Computed values

Task: estimate the r2SCAN result for interstitial O near the interface of Al2O3 on Ge(001) (0.1 Å into the amorphous Al2O3 from interface 2, the lower (001) face of Ge against Al2O3, bonded to 1 Al + 2 Ge at charge 0, bonded to 2 Ge at charge -2) (remark: one site in one model; one charge is only metastable; includes a wider rearrangement of the stack; its rebonding leaves an atom further out short of a bond; the defect moves or rebonds away from this site; not converged with the cell's size; the same calculation in HSE06 missed its lab check).
Answer: E(0/-1) − E_V, with E_V of Ge 1.50 eV, E(0/-2) − E_V, with E_V of Ge 0.89 eV and E(-1/-2) − E_V, with E_V of Ge 0.28 eV